* clean RuO₂(110) surface, ordered monolayer of the thiol C6H6S (R-SH → RS* + H*, R = phenyl, H* on a surface anion), 5.1 molecules per nm², 2 per cell: rev-vdW-DF2 (remark: r2SCAN+rVV10's magnetism here may be an artefact; without spin, though the layer may be magnetic) average number of bonds between adsorbate and surface, N_b 1 per molecule, average distance from the adsorbate's S to the surface Ru atoms it is bonded to 2.35 Å